Calculations on orthorhombic Fr$_3$PaS$_4$ (space group Cmmm, #65) with r2SCAN+rVV10 yield a VB1–VB2 splitting of 0.59 eV.

With r2SCAN+rVV10, we obtain for triclinic C$_{10}$H$_9$ClN$_4$S (space group P$\bar{1}$, #2) a VB1–VB2 splitting of 0.09 eV.

With r2SCAN+rVV10, we obtain for monoclinic AgHgSe (space group C2/m, #12) a VB1–VB2 splitting of 0.78 eV.

With r2SCAN+rVV10, we obtain for triclinic C$_{11}$H$_{15}$N$_5$S (space group P$\bar{1}$, #2) a VB1–VB2 splitting of 0.07 eV.

With r2SCAN+rVV10, we obtain for triclinic C$_{13}$H$_{12}$ClNO (space group P$\bar{1}$, #2) a VB1–VB2 splitting of 0.01 eV.

Calculations on K3Mg2F7 (space group I4/mmm) with r2SCAN yield a VB1–VB2 splitting of 0.00 eV.

Calculations on triclinic C$_{13}$H$_{11}$ClN$_2$O$_2$ (space group P$\bar{1}$, #2) with r2SCAN+rVV10 yield a VB1–VB2 splitting of 0.01 eV.

With r2SCAN, we obtain for tetragonal Mg$_2$SnSiN$_4$ (space group I$\bar{4}$2m, #121) a VB1–VB2 splitting of 0.67 eV.